{"formula": "La2CoIrO6", "sg": "P21/c", "xc": "r2SCAN", "magnetic moment [μB/atom]": 0.40}
{"formula": "BeGeAsP", "sg": "Cc", "xc": "r2SCAN", "lattice thermal conductivity in its best direction at 300 K by the Boltzmann equation in r2SCAN [W/(m K)]": 50.62}
{"formula": "WRu2", "sg": "P21/m", "xc": "r2SCAN+rVV10", "density [g/cm³]": 15.06, "energy above competing phases [meV/atom]": 37, "cohesive energy [eV/atom]": 7.27, "states at Fermi level [per eV per atom]": 0.80}
{"formula": "Ga4GeS4", "sg": "Pa-3", "case": "temperature: 500", "xc": "Boltzmann equation in r2SCAN+rVV10", "mean lattice thermal conductivity at 500 K by the Boltzmann equation in r2SCAN [W/(m K)]": 5.01, "lattice thermal conductivity in its worst direction at 500 K by the Boltzmann equation in r2SCAN [W/(m K)]": 5.01, "ratio of the best direction's lattice thermal conductivity to the worst's at 500 K by the Boltzmann equation in r2SCAN": 1.00, "mean width of the phonons, as a share of their frequency, at 500 K by the Boltzmann equation in r2SCAN [%]": 1.17, "share of the lattice thermal conductivity that is tunnelling between modes at 500 K by the Boltzmann equation in r2SCAN [%]": 6.30}